r2SCAN with HSE06 band edges run on HfSi/Ga2AsSb(001) interface (remark: this method failed a lab check: a barrier's change between two contacts on one III–V crystal; this method failed a lab check: a barrier's change between two nitrides or other such compounds on Si or Ge) finished: Schottky barrier height for electrons = 0.10 eV, Schottky barrier height for holes = 0.31 eV